Task: estimate the PET-OMAD-S (machine-learned potential) result for the (111) surface of AuCu3-type YIn3 (space group Pm-3m) (8.1 Å film).
Answer: surface energy γ 0.80 J/m²

Task: estimate the MEAM (force field) result for the (11-20) surface of NiPt (space group P-6m2) (8.2 Å film).
Answer: surface energy γ 2.03 J/m²

Task: estimate the PBE result for the (11-20) HfPSbTi surface (space group P6₃mc, hexagonal) (film thickness 9.3 Å).
Answer: surface energy γ 1.52 J/m²

Q: What does optB88-vdW give for the (11-20) surface of AgAl (space group R-3m) (5.9 Å film) (remark: doubtful: it includes the strain energy of another functional's geometry)?
A: The surface energy γ is 0.89 J/m².

Q: What does LDA give for the (100) CN₅Zr₆ surface (space group C2/m, monoclinic) (film thickness 4.8 Å)?
A: The surface energy γ is 3.08 J/m².

Task: estimate the r2SCAN result for the (100) D023-Ga₃Zr surface (space group I4/mmm, tetragonal) (film thickness 8.0 Å) (remark: doubtful: it includes the strain energy of another functional's geometry).
Answer: surface energy γ 1.37 J/m²

Task: estimate the PBE+D2 result for the (001) surface of rock-salt ScN (space group Fm-3m) (18.1 Å film) (remark: doubtful: it includes the strain energy of another functional's geometry).
Answer: surface energy γ 1.58 J/m²

Task: estimate the LDA result for the (010) CoPRe surface (space group Pnma, orthorhombic) (film thickness 3.8 Å) (remark: doubtful: it includes the strain energy of another functional's geometry).
Answer: surface energy γ 2.92 J/m²

Task: estimate the optB86b-vdW result for the (001) surface of Ta3Ge4Si2 (space group C2) (6.7 Å film) (remark: doubtful: it includes the strain energy of another functional's geometry).
Answer: surface energy γ 2.33 J/m²

Task: estimate the PET-OMat-S (machine-learned potential) result for the (111) surface of LaB6 (space group Pm-3m) (9.5 Å film).
Answer: surface energy γ 1.57 J/m²

Task: estimate the PET-OMat-S (machine-learned potential) result for the (010) NbSb₂Ta surface (space group Imm2, orthorhombic) (film thickness 9.3 Å).
Answer: surface energy γ 1.64 J/m²

Q: What does PW91 give for the (11-20) surface of BaCaF4 (space group R-3m) (8.4 Å film) (remark: doubtful: it includes the strain energy of another functional's geometry)?
A: The surface energy γ is 0.47 J/m².

Q: What does PBE give for the (111) Cu surface (film thickness 4.2 Å)?
A: The surface energy γ is 1.26 J/m².
Measurements on Cu (Fm-3m) find a mean surface energy of 1.65 J/m² (solid-vapor).

Task: estimate the PET-OMat-S (machine-learned potential) result for the (100) NbO₄Ti surface (space group I-4m2, tetragonal) (film thickness 3.9 Å).
Answer: surface energy γ 0.52 J/m²

Task: estimate the rigid-ion Morse (force field) result for the (100) surface of BaSrZr2O6 (space group I-42m) (8.7 Å film).
Answer: surface energy γ 1.95 J/m²

Task: estimate the PBE result for the (110) PPbSY surface (space group P4/mmm, tetragonal) (film thickness 8.7 Å).
Answer: surface energy γ 0.45 J/m²

Task: estimate the PBE result for the (11-20) CdMgTe₂ surface (space group R3m, rhombohedral) (film thickness 7.0 Å).
Answer: surface energy γ 0.28 J/m²

Task: estimate the MACE-MPA-0 (machine-learned potential) result for the (001) surface of Ti3O5 (space group Cmcm) (9.9 Å film).
Answer: surface energy γ 0.85 J/m²

Q: What does PBE give for the (001) δ′-NTi₂ surface (film thickness 4.4 Å)?
A: The surface energy γ is 1.72 J/m².

Task: estimate the rigid-ion Morse (force field) result for the (001) MgO surface (film thickness 8.5 Å).
Answer: surface energy γ 1.11 J/m²
In the lab, the (001) surface of MgO (Fm-3m) shows a surface energy of 1.2 J/m² ((001) face, extrapolated to 0 K).

Q: What does PET-OMAD-S (machine-learned potential) give for the (110) GeSiW surface (space group I4mm, tetragonal) (film thickness 6.9 Å)?
A: The surface energy γ is 1.98 J/m².

Q: What does PBEsol give for the (11-20) surface of 2H-CuAlO2 (space group P63/mmc) (7.1 Å film)?
A: The surface energy γ is 1.49 J/m².

Q: What does PBE give for the (11-20) CdHgSeTe surface (space group P3m1, trigonal) (film thickness 6.8 Å)?
A: The surface energy γ is 0.14 J/m².

Q: What does PBE give for the (11-20) surface of CuPt-ordered Ga2AsSb (space group R3m) (8.3 Å film)?
A: The surface energy γ is 0.46 J/m².